formula; symmetry; method; remark; vt (polycrystal) [km s⁻¹]; Debye temperature ΘD from the average sound velocity [K]
GaCdNO; No. 29; PBEsol; -; 2.769; 390.4
Fe5CoRh2; I4/mmm; PET-OMat-S (machine-learned potential); -; 2.901; 415.1
SbAsN2O2; No. 1; PBEsol; -; 1.893; 242.0
CaCdV2O7; C2; MACE-MPA-0 (machine-learned potential); -; 2.795; 377.1
Mn5Te6; No. 148; PBEsol; -; 2.090; 247.2
Hf3Ta3ZrV2; R3; PET-OMat-S (machine-learned potential); -; 1.656; 208.1
Al2InP2Sb; No. 119; PBEsol; -; 2.973; 338.1
Zn3Mg3Hg2Cd2Se10; No. 6; PET-OMAD-S (machine-learned potential); -; 1.759; 199.1
Sc4YGd3O12; No. 6; SevenNet-l3i5+D3(BJ) (machine-learned potential); -; 3.487; 500.2
Fe6Co3Ni3Pt2; Amm2; EAM (force field); -; 2.437; 361.2
Hf4Ti8BiSb3; Cm; PET-MAD-S 1.6 (machine-learned potential); -; 2.061; 254.8
TlLi2AsSeS3; No. 8; SevenNet-0 (machine-learned potential); doubtful: it relaxed to a cell whose proportions differ from the given one's by over 8%; 1.353; 157.6
Ga4Cu2P2Se3S; No. 5; PET-OMAD-S (machine-learned potential); -; 2.606; 317.1
Cu8TiPt2; Cm; PET-OMat-S (machine-learned potential); -; 2.151; 306.4
SrBaSH2; No. 12; PET-MAD-S 1.6 (machine-learned potential); -; 2.877; 331.4
Co4Sc3LaGe2Si2; No. 107; r2SCAN; -; 2.764; 356.2
AuAg3Ta8; No. 1; PET-OMat-S (machine-learned potential); -; 1.806; 230.1
MgHgZn2SeS3; Cm; r2SCAN; -; 2.170; 256.2
Sn8Rh4La3Ca; No. 8; PET-OMat-S (machine-learned potential); -; 1.810; 210.4
Rh4Ti4AsP3; No. 215; PET-OMAD-S (machine-learned potential); -; 3.022; 403.8
C16N8H48Br3Cl; No. 1; PBEsol; -; 1.809; 288.9
Ba5Se2S2Te; No. 71; MACE-MPA-0 (machine-learned potential); -; 2.206; 218.8
Y2VIr2Rh; C2/m; PET-OMAD-S (machine-learned potential); -; 2.355; 304.1
Au2CuRuLa4; No. 25; r2SCAN; -; 1.416; 160.1